First-principles data

formula	space group	functional	result
Ba2AuN	R-3m	r²SCAN+rVV10	B/G ratio 2.30; longitudinal speed of sound 3.05 km/s; transverse elastic wave velocity vt 1.60 km/s; average sound speed v_avg 1.79 km/s; ΘD 176 K; minimum lattice thermal conductivity 0.38 W/mK
Zn2Mg3Ba	C2/m, monoclinic	r2SCAN	imaginary part of the interband dielectric function at 3 eV 7.4; imaginary part of the interband dielectric function at 5 eV 2.3
Ni3Pd2Se8	C2/m	r2SCAN	Re εr at 633 nm wavelength -3.6; imaginary part of the relative permittivity at 633 nm 19
Ba2RhAg	Amm2	r2SCAN	imaginary part of the interband dielectric function at 3 eV 10; imaginary part of the interband dielectric function at 5 eV 2.8
Mg6Ge2Si	Immm	r2SCAN	Eg (r2SCAN, no SOC) 0.43 eV
InScCdCl6	P312, trigonal	r²SCAN+rVV10	effective mass of electrons 3.30 m0
NpCa2SrN4	Imma, orthorhombic	r2SCAN	energy above the convex hull 69 meV per atom; cohesive energy Ec 4.96 eV atom⁻¹; crystal density 6.16 g/cm³; ΔHf (incl. SOC) -1.295 eV atom⁻¹
TlBiCl4	C2/c	r²SCAN+rVV10	volume per atom 32.5 A^3/atom